S2Sc3Se2 [C2/m, #12]; r2SCAN meta-GGA; incompressibility: 63 GPa
CsH4N2O2P [P43212, #96]; r2SCAN meta-GGA; distance between the nearest nitrogen and hydrogen atoms: 1.02 Å; distance between the nearest phosphorus and oxygen atoms: 1.51 Å; distance between the nearest cesium and oxygen atoms: 3.12 Å
BaCoEu2O5 [Immm, #71]; r2SCAN+U; modulus of rigidity (G): 59.1 GPa; Young's modulus: 154 GPa; Poisson coefficient: 0.30; mass per unit volume: 7.46 g/cm3; incompressibility K: 131 GPa; universal anisotropy: 1.1
Ba2MnCrO6 [C2/m]; r2SCAN+U; electric field gradient V_zz at Ba: 8.74 ×10²¹ V/m²; EFG asymmetry parameter η at the Ba site: 0.27; Ba quadrupolar coupling magnitude: 49.9 MHz; highest Ba NQR frequency: 25.3 MHz; electric field gradient V_zz at Mn: -3.40 ×10²¹ V/m²; EFG asymmetry parameter η at the Mn site: 0.09